First-principles data

bilayer of α-In2Se3 (fourfold side up) on α-In2Se3 (fourfold side down) in AbBcA BcAaB stacking, sites lettered from the bottom, anions in capitals | optB86b-vdW (remark: not checked against measurements; sensitive to the choice of valence shells) | interlayer spacing between the facing atomic planes: 2.840 Å